First-principles data

| compound | case | method | remark | quadrupole coupling C_Q of ¹⁷O [MHz] | field-gradient asymmetry η |
|---|---|---|---|---|---|
| amorphous InGaZnO4 of low density (4.75 g/cm³) | O atom (bonded to 2 In, 1 Ga and 1 Zn; 3.28 Å from the defect) at an O vacancy (charge +2; the missing O was bonded to 2 In and 1 Ga; nearest metals In at 1.9 Å, In at 2.5 Å, Ga at 2.7 Å, Ga at 3.4 Å and In at 3.8 Å) | DFT-r2SCAN | such values missed their lab check; a learned potential made the glass | 1.60 | 0.38 |